DFT results

chlorinated rutile TiO2(110), with 2.6 terminal Cl and 2.6 bridging Cl per nm², surface Ti atom (bonded to 5 O, and to O of the adsorbate; 2.7 Å below the adsorbate-free surface's top heavy atom; one of 2 alike) beside intact adsorbed RuO4, adsorbate coverage of 0.87 per nm² / r2SCAN+rVV10 / min. Ti-O bond distance: 1.79 Å / longest Ti–O bond: 1.97 Å / bond length between surface Ti and adsorbate O: 2.34 Å